First-principles data

Calculations on MnCoNi10 (C2/m, no. 12) with HSEsol yield a magnetic moment of 1.10 μB per atom.
With mBJ, we obtain for SrMoF6 (P312) (+1.6% biaxial strain in the (11-20) plane) a magnetic moment of 0.25 μB per atom.
With GGA-PBEsol, we obtain for HfFeIrZn (F-43m, no. 216) (cell parameters taken from TiFeIrZn) a magnetic moment of 0.16 μB per atom.
With PBEsol+SOC, we obtain for FeIn2Si (P6_3/mmc, no. 194) a magnetic moment of 0.23 μB per atom.
With r²SCAN, we obtain for GdTeSe2O (P4/nmm, no. 129) (cell parameters taken from LaTeSe2O) a magnetic moment of 1.40 μB per atom.
With HSE, we obtain for MgRhF6 (R-3) a magnetic moment of 0.12 μB per atom.
Calculations on FeNbF6 (Fm-3m) (-0.5% biaxial strain in the (001) plane) with DFT-LDA yield a magnetic moment of 0.38 μB per atom.
With GGA-PBEsol, we obtain for LaMnFeSi2 (I-4m2, no. 119) a magnetic moment of 0.51 μB per atom.